DFT results

Crystal; Case; Theory; Remark; Result
reaction Ta(N(CH3)2)4(NH)* + H* → Ta(N(CH3)2)3(NH)* + HN(CH3)2* on N-terminated ε-TaN(10-11); -; rev-vdW-DF2; -; "Ta-N distance in the transition state (breaking bond) 2.39 Å; N-H distance in the transition state (forming bond) 1.31 Å; magnitude of the transition state's imaginary frequency (rigid slab) 1171 cm-1; net Bader charge on the adsorbate in the transition state -0.58 e; zero-point correction to the forward barrier -0.02 eV"
reaction Ta((CH3)3CN)(N(CH3)2)* → Ta(N(CH3)2)* + (CH3)3CN* on Al-terminated Al3Ta(110) precovered with 17.2 Al per nm²; simulation cell of 1.4 nm² in the surface plane; rev-vdW-DF2; "the barrier may be too high, as the path starts above the reactants' lowest state; the saddle has no imaginary mode on a rigid slab; the surface itself rearranges; a lower path, on which other bonds change too, may exist"; "Ta-N distance in the transition state (breaking bond) 3.17 Å; net Bader charge on the adsorbate in the transition state -1.90 e; zero-point correction to the forward barrier -0.01 eV"